Computed values

With r2SCAN, we obtain for the (010) surface of Ca7Pd2Au2 [Imm2] (7.6 Å film) a mean distance to the nearest neighbour of 2.885 Å, a distance between the film's outermost nuclei of 6.108 Å and a shortest distance between two atoms of 2.798 Å.